[r²SCAN+rVV10 with HSE06 band edges] film of cubic KCl(110) on cubic ErNiSb(110), coincidence cell 2 (remark: 4f levels left out): valence offset (film less substrate) = -5.60 eV, conduction offset (film less substrate) = 0.598 eV
[r²SCAN+rVV10] cubic BaF2(111) on rhombohedral Bi2Te3(0001): work of separation = 0.296 J/m², shortest distance across = 3.56 Å, interface dipole = -0.0840 eV
[r2SCAN meta-GGA] Pd on Ga2AsSb(110): interface energy = -2.10 J/m²
[r2SCAN meta-GGA] ZnTe(110)/V interface: interface energy = 0.966 J/m²
[HSE06 + SOC] GaSb0.9375As0.0625–AlAs heterointerface, (110) orientation, at the in-plane lattice constant of Al0.4375Ga0.5625As0.5625Sb0.4375: electron barrier from the first layer into the second = 0.0760 eV, hole barrier from the first layer into the second = 1.36 eV, computed first layer's gap = 0.388 eV, computed second layer's gap = 1.82 eV
[r²SCAN+rVV10 with HSE06 band edges] film of brownmillerite-type Ca2Al2O5(010) on TiO2(101) (P4_2/mnm): valence offset (film less substrate) = -0.473 eV, conduction offset (film less substrate) = 1.44 eV
[r²SCAN+rVV10 with HSE06 band edges] film of cubic ScF3(110) on TiO2(112) (I4_1/amd): valence offset (film less substrate) = -2.31 eV, conduction offset (film less substrate) = 2.89 eV
[r²SCAN+rVV10 with HSE06 band edges] R-3m Sr2NBr(10-14) on P4mm BaTiO3(210): valence offset (film less substrate) = 1.12 eV, conduction offset (film less substrate) = 0.718 eV
[r²SCAN+rVV10] cubic Ar(110) on orthorhombic BaZnF4(010): work of separation = 0.126 J/m², shortest distance across = 3.25 Å, interface dipole = -0.0929 eV
[r²SCAN+rVV10] Ga4 O9 Tl2 in P6_3/mcm, No. 193: formation energy = -1.7 eV/atom
[r²SCAN+rVV10] cubic SnF3(100) on cubic ScPdSb(100): work of separation = 0.860 J/m², shortest distance across = 2.05 Å, interface dipole = 1.03 eV
[r²SCAN+rVV10] hexagonal Mg(0001) on B2 YAg(111): work of separation = 1.67 J/m², shortest distance across = 2.62 Å, contact potential = 0.449 eV
[a dielectric-dependent hybrid + SOC] β-Al0.25In0.25Ga1.5O3–β-Ga0.75Al1.25O3 heterointerface, (010) orientation, at the in-plane lattice constant of β-Ga2O3: electron barrier from the first layer into the second = 1.30 eV, computed first layer's gap = 5.02 eV, computed second layer's gap = 6.37 eV
[a dielectric-dependent hybrid + SOC] PbTiO3–NaSb0.75Ta0.25O3 heterointerface, (001) orientation, at the in-plane lattice constant of NaNbO3 (remark: this method failed a lab check: barrier for electrons): electron barrier from the first layer into the second = 0.150 eV
[r²SCAN+rVV10] cubic SrO(100) on cubic La2Hf2O7(110): work of separation = 1.17 J/m², shortest distance across = 2.09 Å, interface dipole = -1.15 eV
[r2SCAN meta-GGA] VW3B2 in Cm: computed band gap = 0.0 eV